With DFT (LDA), we obtain for AlIn2ScN4 in Cmmm, no. 65 (under uniaxial strain of -3% in the [001] direction, other dimensions fixed) an energy relative to the unstrained cell of 13.77 meV/atom and a uniaxial stress, positive in tension of -13.45 GPa.

With DFT-PBEsol, we obtain for MgSrS2O8 in R-3, no. 148 (+3% equibiaxial strain in (0001), other strain components zero) an energy relative to the unstrained cell of 9.729 meV/atom and a mean in-plane stress, positive in tension of 4.093 GPa.

Calculations on kawazulite (Bi2Te2Se) ([11-20], [1-100] shear strain component = +3.6%) with rev-vdW-DF2 yield an energy relative to the unstrained cell of 3.624 meV/atom and a shear stress of 0.953 GPa.

With DFT-PBEsol, we obtain for HgMgGe2As4 in I-4, no. 82 ([001] axis strained uniaxially by +1.2%) an energy relative to the unstrained cell of 0.471 meV/atom and a uniaxial stress, positive in tension of 0.513 GPa.

Calculations on Ga2InAsSb2 in P3m1, no. 156 (biaxially strained by -3% in the (10-10) plane) with HISS yield an energy relative to the unstrained cell of 20.04 meV/atom and a mean in-plane stress, positive in tension of -3.887 GPa.

With DFT-PBEsol, we obtain for Cs2Sr2PBi in P4mm, no. 99 (biaxially strained by +1.5% in the (100) plane) an energy relative to the unstrained cell of 2.173 meV/atom and a mean in-plane stress, positive in tension of 0.535 GPa.

Calculations on Mg2BrI3 in Pm, no. 6 ([010] axis strained uniaxially by -3%) with MACE-MPA-0+D3(BJ) (machine-learned potential) yield an energy relative to the unstrained cell of 4.582 meV/atom and a uniaxial stress, positive in tension of -1.542 GPa.

With MS2, we obtain for full-Heusler AlFe2Ta (biaxially strained by +1.6% in the (110) plane) an energy relative to the unstrained cell of 8.442 meV/atom and a mean in-plane stress, positive in tension of 7.653 GPa.

With OFR2, we obtain for sinoite (Si2N2O) (biaxially strained by +1.6% in the (100) plane) an energy relative to the unstrained cell of 4.899 meV/atom and a mean in-plane stress, positive in tension of 4.402 GPa.

With DFT-PBEsol, we obtain for SnZn2GeP4 in I-4, no. 82 ([100], [001] shear strain component = +2.4%) an energy relative to the unstrained cell of 2.215 meV/atom and a shear stress of 1.410 GPa.

With MACE-MPA-0 (machine-learned potential), we obtain for CuCNS in P63mc (-0.5% biaxial strain in the (10-10) plane) an energy relative to the unstrained cell of 0.320 meV/atom and a mean in-plane stress, positive in tension of -0.574 GPa.

Calculations on GaB2P3 in P3m1, no. 156 (biaxially strained by +0.8% in the (0001) plane) with DFT (LDA) yield an energy relative to the unstrained cell of 1.437 meV/atom and a mean in-plane stress, positive in tension of 2.124 GPa.

With r2SCAN+D3(BJ), we obtain for Sn3S2Se4 in Cm (+1.5% biaxial strain in the (001) plane) an energy relative to the unstrained cell of 2.424 meV/atom and a mean in-plane stress, positive in tension of 0.979 GPa.

Calculations on CdMgS2 in R3m, no. 160 (biaxially strained by -1.5% in the (0001) plane) with CHGNet 0.3.0 (machine-learned potential) yield an energy relative to the unstrained cell of 1.923 meV/atom and a mean in-plane stress, positive in tension of -0.827 GPa.

With r2SCAN+D3(BJ), we obtain for Au2RbK2CsP2 in Pm, no. 6 (+2% equibiaxial strain in (001), other strain components zero) an energy relative to the unstrained cell of 3.513 meV/atom and a mean in-plane stress, positive in tension of 0.887 GPa.

With PET-OMat-S (machine-learned potential), we obtain for Mg2Zn3SSe4 in R3m (-0.8% biaxial strain in the (10-10) plane) an energy relative to the unstrained cell of 0.893 meV/atom and a mean in-plane stress, positive in tension of -0.748 GPa.